DFT results

According to RPBE, Hf diffusion in bulk fcc Ir (remark: the same calculation in r2SCAN missed its lab check) has a Q (formation + migration) of 3.91 eV.
At the HSE06 (partly with r2SCAN force constants) + T-matrix and Boltzmann transport level, the Ti interstitial (Ti(i)) in zinc-blende BAs (charge state +1, 3 unpaired electrons, free-carrier scattering neglected, defect concentration 1 × 10²⁰ cm⁻³) (remark: the same calculation in r2SCAN missed its lab check on dopants that give free carriers; leaves out scattering by the defect's spin or reorientation) shows a lattice thermal conductivity at room temperature with defect scattering from force-constant changes only (defect mass neglected) of 146 W/(m·K).
At the DFT-PBEsol level, a 5-atom Bi cluster on the bare RuO2(110) surface (most stable isomer not lying flat on the surface) (remark: the slab's magnetism may be an artefact) shows a min. d(Bi–Bi), intracluster of 2.97 Å, a shortest bond length to surface O of 2.14 Å, an overall charge state of the cluster from Bader charge analysis of 2.24 e, a Σm_Hirshfeld over the cluster atoms (spin only) of 0.0 Bohr magnetons and a cluster adhesion energy referenced to the unrelaxed gas-phase cluster in its supported shape (positive means bound) of 5.66 eV.
According to DFT-HSE06, a C vacancy near the interface of SiO2 on 4H-SiC(1-100) (1.2 Å into the 4H-SiC from interface 2, at a site bonded to 4 Si) (remark: one site in one model; this method missed its lab check) has a Fermi contact coupling of 29Si at the atom carrying the most spin, charge state +1 of -1375.9 MHz.
At the ωB97M-V//ωB97X-D3(BJ) level, the gas-phase addition CrO2Cl2 + NH3 → Cr(NH2O)(OH)Cl2 (remark: spin-contaminated) shows a κ_Eckart (singlet path, highest TS, 100 °C) of 3.8, a κ_Eckart (singlet path, highest TS, 200 °C) of 2.2, a κ_Eckart (singlet path, highest TS, 300 °C) of 1.7 and a κ_Eckart (singlet path, highest TS, 400 °C) of 1.4.
According to r2SCAN+rVV10, an S vacancy with added H near the interface of amorphous Al2O3 on monolayer MoS2 (defect depth 1.5 Å from interface 1, host monolayer MoS2) (remark: one site in one model; the passivant doesn't stay bonded at the defect; its depth differs with its charge; not checked against measurements) has a binding energy (positive if bound) relative to interstitial H 1.0 Å into the amorphous Al2O3 (Fermi level at the VBM of monolayer MoS2) of -0.76 eV.
At the PBEsol ΔSCF on r2SCAN+rVV10 geometries level, a surface Si atom (bonded to O, Si and Ge, and to Cl of the adsorbate; 1.5 Å below the adsorbate-free surface's top heavy atom) beside reacted Cl2 (split into Cl (on Ge) and Cl (on Si)) on (100) surface of Si0.5Ge0.5 with each dimer capped by OH at silicon and H at germanium, the groups alternating sides along the row (surface coverage 0.82 nm⁻²) (remark: one random arrangement of the alloy; other products may be lower) shows a binding energy Eb of the silicon 2p3/2 level with respect to the vacuum level of the surface without adsorbates (calibrated to one measured line) of 105.29 eV and a Si 2p3/2 chemical shift referenced to the substrate's own Si 2p3/2 line of 1.52 eV.
At the PBEsol on r2SCAN geometries level, the recoil ejection of Cu from the surface of pristine copper (100) surface (kick at 25° to the outward normal, random open azimuth, to the outermost Cu (tied to the surface by 8 Cu-Cu bonds), 1.01 nm² in-plane cell, 0 K) (remark: the same calculation in r2SCAN missed its lab check on differences between elements' cohesive energies) shows an unrelaxed removal energy of neutral Cu (all atoms fixed) of 4.76 eV.